DFT results

At the SCAN level, ordered Sb0.5P0.5AsAl in Imm2 (remark: doubtful) shows a DOS within ~0.2 eV of E_F of 0.120 states/eV per atom.
At the PBE level, L10 MnGa (remark: not the ground state) shows a DOS within ~0.4 eV of E_F of 1.325 states/eV per atom and a highest spin moment of any atom of 2.046 μ_B.
According to PET-OMat-S (machine-learned potential), CuAl3 in I4/mmm has a lowest optical phonon frequency at Γ (imaginary shown as negative) of 122.9 1/cm.
According to GW (G0W0 from PBE), ordered Hf0.5Zr0.5S2 in P2/m has a calculated energy band gap of 1.5 eV.